First-principles data

Calculations on Zr5CuGe3 [P63/mcm] with DFT (r2SCAN) yield a Zr 4d orbital occupancy per atom of 3.1, an occupied Zr 4d band centre relative to EF of -1.89 eV, a Cu 3d orbital occupancy per atom of 9.6, an occupied Cu 3d band centre relative to EF of -3.47 eV, a Ge 4s orbital occupancy per atom of 1.3 and an occupied Ge 4s band centre relative to EF of -8.80 eV.

With DFT (r2SCAN), we obtain for Sc2Co3Si [P63/mmc] an avg. Bader vol. (Sc) of 10.5 Å3, an avg. Bader vol. (Co) of 14.9 Å3 and an avg. Bader vol. (Si) of 17.3 Å3.

With r2SCAN+SOC, we obtain for GeTa2O6 [Cc] a r2SCAN Eg w/ SOC of 2.60 eV.

With DFT (r2SCAN), we obtain for La2Fe3Si5 [Ibam] an avg. Bader vol. (La) of 19.8 Å3, an avg. Bader vol. (Fe) of 13.8 Å3 and an avg. Bader vol. (Si) of 17.2 Å3.

Calculations on C24H34N2O12 [P-1] with r2SCAN+rVV10 yield an average electron effective mass of 20.00 m₀.

With DFT (r2SCAN), we obtain for SrCrTeO6 [P-31c] an avg. Bader vol. (Sr) of 17.7 Å3, an avg. Bader vol. (Cr) of 6.8 Å3, an avg. Bader vol. (Te) of 8.7 Å3 and an avg. Bader vol. (O) of 14.9 Å3.

Calculations on CoGaIO6 [P-31c] with r2SCAN shifted to the HSE06 gap yield a n∞ of 1.99, an optical permittivity ε_opt of 3.94, an optical constant n at 589 nm of 2.03, a long-wavelength refractive-index anisotropy of 0.048, an optical birefringence at 589 nm of 0.046 and an Abbe number of 29.

With r2SCAN+rVV10, we obtain for Y2Se [Cmcm] a mean net atomic charge of Y from Bader analysis of 0.79 e and a mean net atomic charge of Se from Bader analysis of -1.57 e.

Calculations on TiCu4Zn3 [P4/mmm] with DFT (r2SCAN) yield an unscreened free-electron (Drude) plasma energy of 4.42 eV, a smallest eigenvalue of the unscreened plasma frequency tensor of 4.00 eV, a lowest plasmon energy ħω_pl of 13.88 eV, an αs (opaque sample) of 41 %, a light transmittance τv of a 10 nm layer of 23 % and a hyperbolic window width of 0.00 eV.

With DFT (r2SCAN), we obtain for La2PdPt3Al2 [P3m1] an abs. cross section per particle volume (small sphere in water, 400–700 nm) of 20 μm²/μm³ and an abs. cross section per particle volume (small sphere in water, 700–1350 nm) of 6.5 μm²/μm³.

Calculations on TaNb2Mo [P4/mmm] with DFT (r2SCAN) yield a lightness in the CIE L*a*b* color space of 80, a CIELAB red-green coordinate a* of 1, a CIELAB b* of 0.00 and a chroma (C*ab) of 1.

Calculations on Zr10CoBi6 [P-31m] with DFT (r2SCAN) yield an avg. Bader vol. (Zr) of 17.9 Å3, an avg. Bader vol. (Co) of 21.7 Å3 and an avg. Bader vol. (Bi) of 31.6 Å3.

With r2SCAN+U, we obtain for CeMn(PO4)2 [P-3m1] a V/N of 13 A^3/atom.

With DFT (r2SCAN), we obtain for Ca2Mg2Zn [C2/c] a Vzz(Ca) of 0.56 ×10²¹ V/m², a (Vxx − Vyy)/Vzz at the Ca site of 0.56, a magnitude of the Ca quadrupole coupling constant of 0.557 MHz, a maximum calcium nuclear quadrupole resonance (NQR) frequency of 0.116 MHz, a Vzz(Mg) of 0.70 ×10²¹ V/m² and a (Vxx − Vyy)/Vzz at the Mg site of 0.76.

With DFT (r2SCAN), we obtain for HfMn2Al5 [I4/mmm] a V/N of 15 A^3/atom.

With DFT (r2SCAN), we obtain for Cs2Sr(TeO3)2 [R-3m] a mean net atomic charge of Cs from Bader analysis of 0.88 e, a mean net atomic charge of Sr from Bader analysis of 1.65 e, a mean net atomic charge of Te from Bader analysis of 2.14 e and a mean net atomic charge of O from Bader analysis of -1.28 e.

With r2SCAN+rVV10 shifted to the HSE06 gap, we obtain for Cu2NpBr6 [P21/c] a calculated E_onset − Eg of 0.02 eV, an absorption threshold for vertical transitions at α = 10 μm⁻¹ of 2.55 eV, an absorption coefficient at 589 nm from direct transitions of 0.00 per μm and a limiting efficiency of a 0.5-micrometre-thick solar cell based on the direct absorption spectrum of 15.8 %.

Calculations on Ag5Hg4P8Cl5 [C2/m] with DFT (r2SCAN) yield an average electron effective mass of 0.42 m₀.

With DFT (r2SCAN), we obtain for YSc2Ag [P4mm] a net magnetic moment μ of 0.6 μB per atom.

Calculations on Mg2IrGa6 [P-3m1] with DFT (r2SCAN) yield a lightness in the CIE L*a*b* color space of 82, a CIELAB red-green coordinate a* of -1, a CIELAB b* of 4 and a chroma (C*ab) of 4.

Calculations on RbKFeBr4 [P-1] with r2SCAN+U+rVV10 yield a V/N of 34 A^3/atom.

With DFT (r2SCAN), we obtain for Mn2Ni5Si [Pbam] a modulus of rigidity of 84.8 GPa, a Young's modulus E of 221 GPa, a negative ratio of transverse to axial strain of 0.31, a crystallographic density Dx of 7.93 g/cm^3, a hydrostatic bulk modulus of 190 GPa and a universal anisotropy factor AU of 1.0.

With DFT (r2SCAN), we obtain for Zr2CoIr3Si4 [P-4m2] an enthalpy of formation of -0.9 eV per atom.

With DFT (r2SCAN), we obtain for CoPd8Zn2 [C2/m] a μ0M of 0.24 T and a spin polarisation at the Fermi level of -56 %.

Calculations on Sc2FeRu2Rh3B2 [Pbam] with DFT (r2SCAN) yield a mean net atomic charge of Sc from Bader analysis of 1.62 e, a mean net atomic charge of Fe from Bader analysis of 0.49 e, a mean net atomic charge of Ru from Bader analysis of -0.64 e, a mean net atomic charge of Rh from Bader analysis of -0.69 e and a mean net atomic charge of B from Bader analysis of -0.20 e.

With DFT (r2SCAN), we obtain for B2 VRu an unscreened free-electron (Drude) plasma energy of 6.75 eV, a lowest plasmon energy ħω_pl of 10.88 eV, an αs (opaque sample) of 37 %, a light transmittance τv of a 10 nm layer of 13 % and a mean imaginary dielectric constant ε₂ due to interband transitions at wavelengths of 800 to 2500 nm of 27.

Calculations on ScAu4Zn2Al [R-3m] with DFT (r2SCAN) yield an avg. Bader vol. (Sc) of 10.6 Å3, an avg. Bader vol. (Au) of 22.9 Å3, an avg. Bader vol. (Zn) of 12.6 Å3 and an avg. Bader vol. (Al) of 6.7 Å3.

Calculations on Sc2Rh3Ir3 [Pmmm] with DFT (r2SCAN) yield a lightness in the CIE L*a*b* color space of 88, a CIELAB red-green coordinate a* of -4, a CIELAB b* of 17 and a chroma (C*ab) of 17.

Calculations on K3Tl3PbO8 [R-3m] with DFT (r2SCAN) yield a hull distance of 0.0 meV per atom, a cohesive energy (E_coh) of 3.45 eV per atom, a crystallographic density Dx of 7.06 g/cm^3 and a formation enthalpy with spin-orbit coupling of -1.123 eV per atom.

With r2SCAN+rVV10, we obtain for RbCaBr2Cl [P4/mbm] a me* in the ab plane of 0.39 m₀ and an electron effective mass along c of 0.40 m₀.

With r2SCAN+rVV10, we obtain for C22H26N4O4 [P-1] a minimum H–O interatomic distance of 1.04 angstrom, a minimum C–H interatomic distance of 1.08 angstrom, a minimum C–O interatomic distance of 1.22 angstrom, a minimum C–N interatomic distance of 1.32 angstrom and a C–C nearest-neighbor distance of 1.37 angstrom.

Calculations on V2Mn4Al3 [P-3m1] with DFT (r2SCAN) yield a V/N of 14 A^3/atom.